[GFN1-xTB (tight binding)] hcp copper (P63/mmc, No. 194) (remark: without LO-TO splitting): top optical phonon = 148 cm-1
[PBEsol] cubic CsPbBr3 (Pm-3m), +3.6% shear strain between [110] and [001] (remark: without LO-TO splitting): top optical phonon = 104 cm-1
[PET-OMAD-S (machine-learned potential)] C1 N1 Ta1 W1 (P31m, No. 157) (remark: without LO-TO splitting): top optical phonon = 712 cm-1
[PET-OMAD-S (machine-learned potential)] Br1 Mg2 P1, 2D slab (remark: without LO-TO splitting): top optical phonon = 420 cm-1